r²SCAN gives CaPrMg4 (P4/nmm, tetragonal) a density ρ of 2.81 g/cm3, a decomposition energy ΔE_d (compound minus competing phases) of 39 meV atom⁻¹ and a DOS(E_F) of 0.63 per eV per atom.

r²SCAN+rVV10 gives ScAg4 (I4/m, tetragonal) a density ρ of 9.07 g/cm3, a decomposition energy ΔE_d (compound minus competing phases) of -15 meV atom⁻¹, an atomisation energy per atom of 3.57 eV/atom and a DOS(E_F) of 0.35 per eV per atom.

r²SCAN gives PrNiSb (P6_3/mmc, hexagonal) a density ρ of 7.69 g/cm3, a decomposition energy ΔE_d (compound minus competing phases) of 51 meV atom⁻¹ and a DOS(E_F) of 0.46 per eV per atom.

r²SCAN gives Li2SnPoO6 (Pnn2, orthorhombic) a density ρ of 6.25 g/cm3, a decomposition energy ΔE_d (compound minus competing phases) of 39 meV atom⁻¹ and an atomisation energy per atom of 4.09 eV/atom.

GGA-PBE predicts that B2 ScZn (Pm-3m) has a density ρ of 4.87 g/cm3, a decomposition energy ΔE_d (compound minus competing phases) of -71 meV atom⁻¹, an atomisation energy per atom of 2.99 eV/atom and a DOS(E_F) of 0.99 per eV per atom.

r²SCAN+rVV10 predicts that Li3TcO5 (P1, triclinic) has a density ρ of 3.72 g/cm3 and an atomisation energy per atom of 4.73 eV/atom.

r²SCAN predicts that tricopper arsenide (P6_3/mmc, hexagonal) has a density ρ of 8.06 g/cm3, a decomposition energy ΔE_d (compound minus competing phases) of 102 meV atom⁻¹, an atomisation energy per atom of 3.54 eV/atom and a DOS(E_F) of 0.07 per eV per atom. Experimentally, Cu3As (cubic, I-43d) has a density of 8 g/cm³.

GGA-PBE predicts that LuZr2Mo6 (P-3m1) has a density ρ of 9.25 g/cm3, a decomposition energy ΔE_d (compound minus competing phases) of 15 meV atom⁻¹, an atomisation energy per atom of 6.12 eV/atom and a DOS(E_F) of 0.71 per eV per atom.

GGA-PBEsol gives CeIrSb (Pnma) a density ρ of 11.78 g/cm3 and a DOS(E_F) of 0.62 per eV per atom.

GGA-PBE gives CeZrRe4 (P6_3mc, hexagonal) a density ρ of 14.67 g/cm3, an atomisation energy per atom of 7.14 eV/atom and a DOS(E_F) of 1.27 per eV per atom.

r²SCAN gives IrPt2B2 (P6_3/mmc, hexagonal) a density ρ of 16.67 g/cm3, a decomposition energy ΔE_d (compound minus competing phases) of 59 meV atom⁻¹, an atomisation energy per atom of 6.39 eV/atom and a DOS(E_F) of 0.38 per eV per atom.

r²SCAN gives AgAuBe68 (P-6, hexagonal) a density ρ of 2.63 g/cm3, a decomposition energy ΔE_d (compound minus competing phases) of 26 meV atom⁻¹, an atomisation energy per atom of 3.76 eV/atom and a DOS(E_F) of 0.08 per eV per atom.

r²SCAN predicts that BaTh2As3 (P-3m1) has a density ρ of 7.57 g/cm3, an atomisation energy per atom of 5.35 eV/atom and a DOS(E_F) of 0.33 per eV per atom.

r²SCAN predicts that BaOs2B2 (I4/mmm, tetragonal) has a density ρ of 9.73 g/cm3, an atomisation energy per atom of 6.40 eV/atom and a DOS(E_F) of 0.721 per eV per atom.

r²SCAN+rVV10 predicts that HfSeS (P2/m, monoclinic) has a density ρ of 5.10 g/cm3, a decomposition energy ΔE_d (compound minus competing phases) of 71 meV atom⁻¹ and an atomisation energy per atom of 5.76 eV/atom.

r²SCAN gives ReNi2P3 (P-6m2, hexagonal) a density ρ of 8.44 g/cm3, a decomposition energy ΔE_d (compound minus competing phases) of 113 meV atom⁻¹, an atomisation energy per atom of 4.87 eV/atom and a DOS(E_F) of 0.41 per eV per atom.

r²SCAN+rVV10 gives AgScSe2 (P-3m1, trigonal) a density ρ of 6.02 g/cm3, a decomposition energy ΔE_d (compound minus competing phases) of -4 meV atom⁻¹ and an atomisation energy per atom of 4.48 eV/atom. Experiment gives AgScSe2 (orthorhombic, AgErSe2 type, P212121) a density of 5.33 g/cm³ (X-ray density).

r²SCAN gives RuAl3 (P42/mnm) a density ρ of 4.38 g/cm3, a decomposition energy ΔE_d (compound minus competing phases) of 79 meV atom⁻¹ and an atomisation energy per atom of 4.79 eV/atom.

GGA-PBEsol predicts that MgAs2O6 (C2/c, monoclinic) has a density ρ of 3.86 g/cm3.

r²SCAN predicts that Ni10Pd2Sn3Te2 (I4mm, tetragonal) has a density ρ of 9.47 g/cm3, a decomposition energy ΔE_d (compound minus competing phases) of 64 meV atom⁻¹, an atomisation energy per atom of 4.22 eV/atom and a DOS(E_F) of 0.43 per eV per atom.

r²SCAN gives Pt4BiP6 (C2/c, monoclinic) a density ρ of 10.33 g/cm3, a decomposition energy ΔE_d (compound minus competing phases) of 32 meV atom⁻¹, an atomisation energy per atom of 4.79 eV/atom and a DOS(E_F) of 0.22 per eV per atom.

DFT-LDA predicts that CsBaInTe3 (P21/m) has a density ρ of 5.23 g/cm3.

r²SCAN predicts that BaPb2Tm6S12 (P-6, hexagonal) has a density ρ of 6.31 g/cm3 and a decomposition energy ΔE_d (compound minus competing phases) of 35 meV atom⁻¹.

r²SCAN+rVV10 predicts that Th(HPO3)2 (P-3m1, trigonal) has a density ρ of 4.22 g/cm3, a decomposition energy ΔE_d (compound minus competing phases) of 14 meV atom⁻¹ and an atomisation energy per atom of 5.64 eV/atom.